Calculated properties

According to DFT-HSE06, RhSmP (I4_1md, tetragonal) has an average volume per atom of 19.1 A^3/atom. At the DFT-HSE06 level, Sn4AgPd (P4/mmm, tetragonal) shows an E_f of -0.16 eV atom⁻¹.